First-principles data

According to r2SCAN + one-dimensional multiphonon theory with HSE06 coupling, P on C's site next to a vacancy of C in 4H-SiC (P63mc) (on the hexagonal site of C and the quasi-cubic site of C, net spin 1 μB at charge +2 and 0 μB at charge +1, in a metastable form at charge +2) (remark: from an extrapolated curve; other routes probably dominate; such values missed their lab check badly, and real capture can be far faster) has a direct MPE electron capture cross section at 300 K (initial charge +2) of 6.7e-21 cm².